Calculated properties

Al3PAs2 (I-4m2, No. 119), -2.25% [100] uniaxial strain, lateral dimensions fixed by HSE06@PBE -> calculated energy gap 1.97 eV
GaI3O9 (P6_3, No. 173), (0001) biaxial strain, ε = +2.4% by PBE -> (0001) out-of-plane strain -2.741 %
MnCoB2 (I-4m2, No. 119) by AM05 -> mean density of states in a window of roughly ±0.2 eV centred on EF 0.647 states/eV per atom, spin polarisation in the vicinity of the Fermi level 36.04 %, max. atomic spin moment ms 1.494 μ_B
ordered Mg0.25Hg0.75O (Amm2, No. 38) by MACE-MPA-0 (machine-learned potential) -> V/N 17.4 Å3/atom
Suzuki-type Li6FeCl8 by MACE-MPA-0 (machine-learned potential) -> bulk elastic modulus 32 GPa
ordered Cs0.5Li1.5S (P-3m1, No. 164) by PBE (remark: without LO-TO splitting) -> highest phonon wavenumber at q = 0 (without LO–TO splitting) 658 cm^-1
Zn3SSe2 (Immm, No. 71) by PBEsol -> V/N 17.4 Å3/atom
In2SbCl (Pmn2_1, No. 31), -1% [010] uniaxial strain by TPSS -> calculated energy gap 0.25 eV
TaVSe5 (I4mm) by r²SCAN -> mean density of states in a window of roughly ±0.2 eV centred on EF 0.634 states/eV per atom
ordered In0.25Ga0.25Al0.5N (P3m1, No. 156), -1% [1-100] uniaxial strain by PBEsol -> cell length a 3.202 Å, length of lattice vector c 10.59 Å, mass density 5.170 g/cc, nearest-neighbor distance averaged over all atoms 1.926 Å, minimum first-shell distance around N 1.868 Å, maximum first-shell bond length around nitrogen 2.179 Å
SnSe2 (I-42d, No. 122) by PBEsol (remark: doubtful) -> static dielectric constant ε0 15.8; vs experiment: SnSe2 (P-3m1): static permittivity = 10 (along c, infrared reflectivity)
Au2CdGeSe4 (I-42m, No. 121) by LDA -> minimum optical phonon frequency ω_min at the Γ point (imaginary modes negative) -30.37 cm^-1
ordered Ge0.5Si0.5SSe (P1, No. 1), ordering with P1 symmetry, 67% of pairs unlike by r²SCAN -> energy per atom referenced to the C2-ordered phase with 67% unlike pairs 0.299 meV per atom
ScBiFe2O6 (R3, No. 146) by PBE (remark: not the ground state) -> cell length a 5.448 Å, length of lattice vector c 14.37 Å, mass density 6.226 g/cc, nearest-neighbor distance averaged over all atoms 2.002 Å
orthorhombic MgSiN2 by vdW-DF-cx -> V/N 10.9 Å3/atom
Pb2NbSnO6 (P4/mmm, No. 123) by vdW-DF-C09 (remark: doubtful: it includes the strain energy of another functional's geometry) -> formation enthalpy -1.86 eV atom⁻¹